Simulation summary

CdIn2SiO6 (R3) | r²SCAN | theoretical density: 6.763 g/cc | average nearest-neighbor distance: 1.913 Å | cell parameter a: 5.308 Å | c: 14.07 Å | average nearest-neighbor distance at the 3-coordinate Cd site: 2.166 Å
zinc-blende ZnS (F-43m), +2% uniaxial strain along [001] | r²SCAN | theoretical density: 4.114 g/cc | average nearest-neighbor distance: 2.338 Å | shortest center-to-vertex distance in the S coordination polyhedron: 2.338 Å | longest S–X distance (X = first-shell neighbor): 2.338 Å | strain averaged over the two transverse directions: -0.733 % [experiment: unstrained ZnS (F-43m): density 4080 kg/m³ (polycrystal, standard CVD)]
cubic K3BiTe4 (I-43m) | r²SCAN | theoretical density: 4.422 g/cc | average nearest-neighbor distance: 3.105 Å | cell parameter a: 8.565 Å | average nearest-neighbor distance at the 4-coordinate Bi site: 2.857 Å
cubic LiCaCoH6 (F-43m), +2% biaxial strain in the (110) plane | r²SCAN | theoretical density: 2.357 g/cc | average nearest-neighbor distance: 1.709 Å | shortest center-to-vertex distance in the Ca coordination polyhedron: 2.365 Å | longest Ca–X distance (X = first-shell neighbor): 2.439 Å | perpendicular strain ε⊥ along the (110) normal: -1.382 %
tetragonal W5Mo (P4/mmm) | r²SCAN | theoretical density: 17.71 g/cc | average nearest-neighbor distance: 2.741 Å | cell parameter a: 3.166 Å | c: 9.499 Å | mean first-shell distance ⟨R⟩ for the W site: 2.840 Å
tetragonal Nb2Ni4Al3Ge3 (I4/mmm) | r²SCAN | theoretical density: 7.421 g/cc | average nearest-neighbor distance: 2.545 Å | cell parameter a: 4.035 Å | c: 19.77 Å | average nearest-neighbor distance at the 12-coordinate Nb site: 2.860 Å
tetragonal HfPd2Pt (P4/mmm) | r²SCAN | theoretical density: 15.34 g/cc | average nearest-neighbor distance: 2.807 Å | mean bond length at the Pd site for 12-fold coordination: 2.821 Å | mean bond length at the Pt site for 12-fold coordination: 2.821 Å
Sc3AlB8 (P6/mmm) | r²SCAN | theoretical density: 3.567 g/cc | average nearest-neighbor distance: 2.021 Å | cell parameter a: 6.212 Å | c: 3.460 Å | mean bond length at the Sc site for 12-fold coordination: 2.494 Å | mean bond length at the Al site for 12-fold coordination: 2.483 Å
tetragonal LiAgIn2Te4 (I-4) | r²SCAN | theoretical density: 5.264 g/cc | average nearest-neighbor distance: 2.780 Å | cell parameter a: 6.505 Å | c: 12.74 Å | average nearest-neighbor distance at the 4-coordinate In site: 2.813 Å
tetragonal LaCuO (P4/nmm) | r²SCAN | theoretical density: 6.078 g/cc | average nearest-neighbor distance: 2.540 Å | cell parameter a: 3.970 Å | c: 7.574 Å | average nearest-neighbor distance at the 9-coordinate Cu site: 3.186 Å
orthorhombic Ca2PbTe3 (Immm) | HSE | theoretical density: 5.560 g/cc | average nearest-neighbor distance: 3.202 Å | mean bond length at the Pb site for 6-fold coordination: 3.243 Å
Li6OTe2 (Fm-3m) | HSE | theoretical density: 3.328 g/cc | average nearest-neighbor distance: 2.112 Å | cell parameter a: 8.547 Å | mean first-shell distance ⟨R⟩ for the Li site: 1.848 Å
BaAg2Ga3 (P6/mmm) | r²SCAN | theoretical density: 7.254 g/cc | average nearest-neighbor distance: 2.876 Å | cell parameter a: 5.768 Å | c: 4.467 Å | average nearest-neighbor distance at the 8-coordinate Ga site: 2.835 Å
MnNi2Ga (P4/mmm) | r²SCAN | theoretical density: 8.334 g/cc | average nearest-neighbor distance: 2.523 Å | cell parameter a: 3.837 Å | c: 3.276 Å | average nearest-neighbor distance at the 8-coordinate Ni site: 2.523 Å [experiment: MnNi2Ga (L21, Fm-3m): density 8.09 g/cm³ (powder, X-ray density from cell 5.835 A, X-ray diffraction)]
rhombohedral MgZrP2 (R-3m) | GGA-PBEsol | theoretical density: 3.981 g/cc | average nearest-neighbor distance: 2.638 Å | cell parameter a: 3.723 Å | c: 18.50 Å | average nearest-neighbor distance at the 6-coordinate Mg site: 2.659 Å
CsRb2Na3P2 (R-3m) | HSE | theoretical density: 2.480 g/cc | average nearest-neighbor distance: 3.069 Å | cell parameter a: 6.455 Å | c: 24.19 Å | average nearest-neighbor distance at the 3-coordinate P site: 2.764 Å